DFT results

| Formula | Symmetry | System | Method | Binding energy of the lowest direct exciton [eV] | Energy of the lowest bright exciton [eV] | Refractive index at 589 nm with excitons |
|---|---|---|---|---|---|---|
| orthorhombic CClN | No. 59 | at 6 GPa | G0W0+BSE | 2.426 | 7.045 | 1.810 |